Computed values

Calculations on SrPb5Se6 (space group C2/m) with PBEsol yield a ΔHf of -0.79 eV/atom.
With r²SCAN, we obtain for the Y-Os compound YOs (space group P63/mmc, hexagonal) a density ρ of 9.874 g/cm³, a mean nearest-neighbour distance of 2.701 angstrom, a cell parameter a of 4.743 angstrom, a c-axis length of 4.820 angstrom and a mean Os-site bond distance (CN = 2) of 2.410 angstrom.
Calculations on the barium radium palladium oxide BaRaPd2O6 (space group P3m1, trigonal) with HSE06 yield an effective mass of electrons of 1.40 m0.
With PBEsol, we obtain for the Hf-Cr-Mn compound Hf2Cr3Mn (space group R-3m, rhombohedral) (ε_[11-20] = +1.2%, uniaxial) an average volume per atom of 14.2 Å^3/atom.